We ran HSE06 hybrid DFT on the (100) surface of GaAl2As3 (Pmn21) (8.0 Å film) and found that its calculated bandgap is 1.75 eV.

When RbGdTe4(100) (P4/nbm) (10.1-Å-thick slab) is calculated with HSE06 hybrid DFT, the calculated bandgap is 1.49 eV.

When TiTa2Ge2(100) (P4/mbm) (10.1-Å-thick slab) is calculated with r2SCAN+SOC, the calculated bandgap is 0.00 eV.

When the (0001) surface of La2Pd6B (P-3m1) (5.3 Å film) is calculated with HSE06 hybrid DFT, the calculated bandgap is 0.00 eV.